Simulation summary

crystal; case; method; remark; average initial-state O 1s BE shift vs. the same atoms in the defect-free cell [eV]
gallium zinc oxide (amorphous, 1 Ga per 5 Zn); "19 non-hydroxyl O atoms (those within 4 Å of the defect) at an O vacancy holding two H (charge +2; as one H on metal and a hydroxyl; the missing O was bonded to 2 Ga and 1 Zn; nearest metals Ga at 1.7 Å, Zn at 2.0 Å, Ga at 2.9 Å, Zn at 3.0 Å and Ga at 3.3 Å)"; r2SCAN; "not checked against measurements; a learned potential made the glass; without the cell's charged background, about 0.2 eV higher per unit of positive charge"; 0.23
amorphous In-Ga-Zn-O (In:Ga:Zn = 2:3:1); "12 non-hydroxyl O atoms (those within 4 Å of the defect) at interstitial H (charge -1; as a hydroxyl; nearest metals Ga at 2.4 Å, Ga at 2.5 Å, In at 2.6 Å, Ga at 2.7 Å and In at 2.9 Å)"; r2SCAN; "not checked against measurements; a learned potential made the glass; it may ionize in a larger cell; metals trap two of the electrons, and in HSE06 such forms are almost never as stable as charge +1; without the cell's charged background, about 0.2 eV higher per unit of positive charge"; -0.09
indium gallium oxide (amorphous, 2 In per 1 Ga); "13 O atoms (those within 4 Å of the defect) at an O vacancy (charge 0; the missing O was bonded to 2 In and 1 Ga; nearest metals In at 1.6 Å, Ga at 1.7 Å, In at 2.6 Å, In at 3.3 Å and In at 3.6 Å)"; r2SCAN; "not checked against measurements; a learned potential made the glass"; -0.03
gallium zinc oxide (amorphous, 2 Ga per 1 Zn); "18 O atoms (those within 4 Å of the defect) at an O vacancy with one H 3.6 Å away (charge -1; as H on metal; the missing O was bonded to 2 Ga and 1 Zn; the metals nearest to the vacant site are Ga at 1.5 Å, Ga at 1.6 Å, Zn at 2.1 Å, Ga at 3.2 Å and Ga at 3.2 Å)"; r2SCAN; "not checked against measurements; a learned potential made the glass; metals trap two of the electrons; includes a lasting rearrangement of the glass; without the cell's charged background, about 0.2 eV higher per unit of positive charge"; -0.05
indium zinc oxide (amorphous, 5 In per 1 Zn); "13 non-hydroxyl O atoms (those within 4 Å of the defect) at interstitial H (charge +1; as a hydroxyl; nearest metals In at 2.6 Å, In at 2.7 Å, In at 2.8 Å, In at 2.9 Å and In at 3.0 Å)"; r2SCAN; "not checked against measurements; a learned potential made the glass; without the cell's charged background, about 0.2 eV higher per unit of positive charge"; 0.10
amorphous Ga-Zn oxide (Ga:Zn = 5:1); "16 non-hydroxyl O atoms (those within 4 Å of the defect) at interstitial H (charge +1; as a hydroxyl; nearest metals Ga at 2.3 Å, Zn at 2.4 Å, Zn at 2.8 Å, Ga at 3.0 Å and Ga at 3.3 Å)"; r2SCAN; "not checked against measurements; a learned potential made the glass; without the cell's charged background, about 0.2 eV higher per unit of positive charge"; 0.22
indium zinc oxide (amorphous, 1 In per 3 Zn); "12 non-hydroxyl O atoms (those within 4 Å of the defect) at interstitial H (charge +1; as a hydroxyl; nearest metals Zn at 2.4 Å, Zn at 2.4 Å, Zn at 2.5 Å, Zn at 2.5 Å and In at 3.0 Å)"; r2SCAN; "not checked against measurements; a learned potential made the glass; includes a lasting rearrangement of the glass; without the cell's charged background, about 0.2 eV higher per unit of positive charge"; -0.02
InGaZnO4 in the amorphous state; "16 O atoms (those within 4 Å of the defect) at an O vacancy with one H 2.3 Å away (charge -1; as H on metal; the missing O was bonded to 1 In and 2 Ga; the metals nearest to the vacant site are Ga at 1.5 Å, Zn at 1.6 Å, Zn at 2.3 Å, Ga at 2.5 Å and Ga at 3.0 Å)"; r2SCAN; "not checked against measurements; a learned potential made the glass; metals trap two of the electrons, and in HSE06 such forms are almost never as stable as charge +1; without the cell's charged background, about 0.2 eV higher per unit of positive charge"; 0.04
amorphous In-Ga oxide (In:Ga = 1:2); "12 O atoms (those within 4 Å of the defect) at an O vacancy (charge +2; the missing O was bonded to 3 Ga; nearest metals Ga at 1.9 Å, Ga at 2.1 Å, Ga at 2.4 Å, Ga at 3.1 Å and In at 3.3 Å)"; r2SCAN; "not checked against measurements; a learned potential made the glass; without the cell's charged background, about 0.2 eV higher per unit of positive charge"; 0.20
amorphous In-Ga-Zn-O (In:Ga:Zn = 3:1:1); "13 O atoms (those within 4 Å of the defect) at an O vacancy holding one H (charge -1; as H on metal; the missing O was bonded to 3 In and 1 Zn; nearest metals In at 2.0 Å, Zn at 2.2 Å, In at 2.3 Å, In at 2.3 Å and Ga at 3.0 Å)"; r2SCAN; "not checked against measurements; a learned potential made the glass; it may ionize in a larger cell; metals trap two of the electrons, and in HSE06 such forms are almost never as stable as charge +1; includes a lasting rearrangement of the glass; without the cell's charged background, about 0.2 eV higher per unit of positive charge"; 0.04
In2O3 in the amorphous state; "11 O atoms (those within 4 Å of the defect) at an O vacancy holding one H (charge +1; as H on metal; the missing O was bonded to 4 In; nearest metals In at 2.1 Å, In at 2.1 Å, In at 2.4 Å, In at 2.5 Å and In at 3.5 Å)"; r2SCAN; "not checked against measurements; a learned potential made the glass; without the cell's charged background, about 0.2 eV higher per unit of positive charge"; 0.17
amorphous In-Ga-Zn oxide (In:Ga:Zn = 2:1:3); "16 O atoms (those within 4 Å of the defect) at an O vacancy holding two H (charge 0; as two H on metals; the missing O was bonded to 4 In; nearest metals In at 2.2 Å, In at 2.3 Å, In at 2.4 Å, In at 2.8 Å and Zn at 3.0 Å)"; r2SCAN; "not checked against measurements; a learned potential made the glass"; 0.14
amorphous In-Ga-Zn-O (In:Ga:Zn = 1:4:1); "13 O atoms (those within 4 Å of the defect) at an O vacancy holding one H (charge -1; as H on metal; the missing O was bonded to 2 Ga and 1 Zn; nearest metals Zn at 1.6 Å, Ga at 1.7 Å, Ga at 1.9 Å, Ga at 3.2 Å and Ga at 3.2 Å)"; r2SCAN; "not checked against measurements; a learned potential made the glass; metals trap two of the electrons, and in HSE06 such forms are almost never as stable as charge +1; without the cell's charged background, about 0.2 eV higher per unit of positive charge"; -0.15
amorphous In-Ga-Zn-O (In:Ga:Zn = 2:1:2); "13 non-hydroxyl O atoms (those within 4 Å of the defect) at interstitial H (charge -1; as a hydroxyl; nearest metals In at 2.6 Å, In at 2.7 Å, Ga at 2.7 Å, In at 2.8 Å and In at 3.0 Å)"; r2SCAN; "not checked against measurements; a learned potential made the glass; it may ionize in a larger cell; metals trap two of the electrons, and in HSE06 such forms are almost never as stable as charge +1; includes a lasting rearrangement of the glass; without the cell's charged background, about 0.2 eV higher per unit of positive charge"; 0.15
amorphous In-Ga-Zn-O (In:Ga:Zn = 10:1:1); "16 O atoms (those within 4 Å of the defect) at an O vacancy with one H 2.5 Å away (charge -1; as H on metal; the missing O was bonded to 3 In and 1 Ga; the metals nearest to the vacant site are Ga at 1.6 Å, In at 2.1 Å, In at 2.2 Å, In at 2.4 Å and In at 3.6 Å)"; r2SCAN; "not checked against measurements; a learned potential made the glass; the structure isn't a minimum in HSE06; metals trap two of the electrons, and in HSE06 such forms are almost never as stable as charge +1; without the cell's charged background, about 0.2 eV higher per unit of positive charge"; -0.11
amorphous In-Ga-Zn oxide (In:Ga:Zn = 1:3:6); "15 O atoms (those within 4 Å of the defect) at an O vacancy holding one H (charge -1; as H on metal; the missing O was bonded to 1 Ga and 3 Zn; nearest metals Zn at 1.5 Å, Ga at 1.7 Å, Zn at 2.0 Å, Zn at 2.3 Å and Ga at 3.4 Å)"; r2SCAN; "not checked against measurements; a learned potential made the glass; metals trap two of the electrons, and in HSE06 such forms are almost never as stable as charge +1; without the cell's charged background, about 0.2 eV higher per unit of positive charge"; -0.19